First-principles data

DD-RSH-CAM run on GaSb, I-on-Sb substitution (ISb) finished: distance from the I atom to its nearest neighbour, Ga (charge 0) = 2.74 Å, displacement of the I atom from the lattice site (charge 0) = 1.01 Å, distance from the I atom to its nearest neighbour, Ga (charge -2) = 2.69 Å, displacement of the I atom from the lattice site (charge -2) = 1.58 Å